First-principles data

HSE06 hybrid DFT gives a complex of a substitutional indium impurity at the hafnium site and the copper interstitial in monoclinic HfO2 (P21/c) (charge -1, spin 1/2, about C1 symmetry, nucleus: Hf with 7 O at 2.08 to 2.30 Å and 1 Cu at 2.58 Å, 2.58 Å from the atom with the most spin) (remark: hardly checked against measurements for such a metal; this charge is never the stable one; the orbital term is left out, and may be large; the isotropic part lacks core polarization) a ¹⁷⁷Hf isotropic hyperfine parameter a_iso of 32.4 MHz and a dipolar ¹⁷⁷Hf hyperfine coupling constant T (A∥ = a_iso + 2T) of 8.70 MHz.